Simulation summary

* lutetium vanadium nitride LuVN2 (R-3m): PBEsol+DMFT at 600 K magnetic-ion PDOS normalized to the total DOS at the poorer DMFT gap edge (0 when the gap is absent or determined by a wide band) 0.00 %
* Ta2V6Fe4Ru12ZnGe7 (F-43m), double counting: fixed, bands: r2scan, kelvin: 600: r2SCAN+DMFT at 600 K with a fixed double counting magnetic-ion PDOS normalized to the total DOS at the poorer DMFT gap edge (0 when the gap is absent or determined by a wide band) 0.00 %